Computed values

r²SCAN gives indium vacancy with 2 incorporated hydrogen atoms near the interface of amorphous HfO2 on amorphous In3GaZn2O8 (within non-crystalline In3GaZn2O8, 3.2 Å from interface no. 1) (remark: one site in one model; this method missed its lab check) a O-H bond length (charge state -1) of 0.975 Å, a harmonic O-H stretch wavenumber (charge state -1) of 3582 cm-1, an anharmonic O-H stretch wavenumber (charge state -1) of 3369 cm-1, a harmonic O-D stretch wavenumber (charge state -1) of 2608 cm-1 and an anharmonic O-D stretch wavenumber (charge state -1) of 2495 cm-1.

r²SCAN gives an O vacancy with added H near the interface of amorphous Al2O3 on amorphous In3GaZn2O8 (6.7 Å into the amorphous In3GaZn2O8 from interface 2) (remark: one site in one model; the passivant doesn't stay bonded at the defect; this method missed its lab check) a O-H bond length (charge state +3) of 1.006 Å, a harmonic O-H stretch wavenumber (charge state +3) of 2905 cm-1, an anharmonic O-H stretch wavenumber (charge state +3) of 2427 cm-1, a harmonic O-D stretch wavenumber (charge state +3) of 2115 cm-1 and an anharmonic O-D stretch wavenumber (charge state +3) of 1873 cm-1.

r²SCAN predicts that an O vacancy with added 2 H near the interface of amorphous Al2O3 on amorphous InGaZn4O7 (1.0 Å into the amorphous InGaZn4O7 from interface 1) (remark: one site in one model; the passivant doesn't stay bonded at the defect; this method missed its lab check) has a O-H bond length (charge state +4) of 0.974 Å, a harmonic O-H stretch wavenumber (charge state +4) of 3570 cm-1, an anharmonic O-H stretch wavenumber (charge state +4) of 3345 cm-1, a harmonic O-D stretch wavenumber (charge state +4) of 2599 cm-1 and an anharmonic O-D stretch wavenumber (charge state +4) of 2480 cm-1.

r²SCAN gives Mg on Ga's site with added H near the interface of amorphous Al2O3 on amorphous InGaZnO4 (2.3 Å into the amorphous InGaZnO4 from interface 1) (remark: one site in one model; this method missed its lab check) a O-H bond length (charge state 0) of 0.981 Å, a harmonic O-H stretch wavenumber (charge state 0) of 3435 cm-1, an anharmonic O-H stretch wavenumber (charge state 0) of 3172 cm-1, a harmonic O-D stretch wavenumber (charge state 0) of 2501 cm-1 and an anharmonic O-D stretch wavenumber (charge state 0) of 2363 cm-1.

r²SCAN gives a V_O–2H complex near the a-SiO2/a-InGaZnO4 interface in model 2 (within non-crystalline InGaZnO4, 6.6 Å from interface no. 1) (remark: one site in one model; the passivant doesn't stay bonded at the defect; this method missed its lab check) a O-H bond length (charge state +4) of 1.007 Å, a harmonic O-H stretch wavenumber (charge state +4) of 2868 cm-1, an anharmonic O-H stretch wavenumber (charge state +4) of 2364 cm-1, a harmonic O-D stretch wavenumber (charge state +4) of 2088 cm-1 and an anharmonic O-D stretch wavenumber (charge state +4) of 1832 cm-1.

r²SCAN gives V_O + H near the interface of a-HfO2 on a-InGaZn4O7 (within non-crystalline InGaZn4O7, 0.9 Å from interface no. 2) (remark: one site in one model; the passivant doesn't stay bonded at the defect; this method missed its lab check) a O-H bond length (charge state +2) of 0.990 Å, a harmonic O-H stretch wavenumber (charge state +2) of 3246 cm-1, an anharmonic O-H stretch wavenumber (charge state +2) of 2940 cm-1, a harmonic O-D stretch wavenumber (charge state +2) of 2363 cm-1 and an anharmonic O-D stretch wavenumber (charge state +2) of 2202 cm-1.

r²SCAN gives substitutional Hf at the In site with added H near the interface between amorphous Al2O3 and bixbyite In2O3(001) (distance to interface 1: 3.7 Å, bixbyite In2O3 side) (remark: one site in one model; this method missed its lab check) a O-H bond length (charge state +2) of 0.982 Å, a harmonic O-H stretch wavenumber (charge state +2) of 3382 cm-1, an anharmonic O-H stretch wavenumber (charge state +2) of 3121 cm-1, a harmonic O-D stretch wavenumber (charge state +2) of 2462 cm-1 and an anharmonic O-D stretch wavenumber (charge state +2) of 2324 cm-1.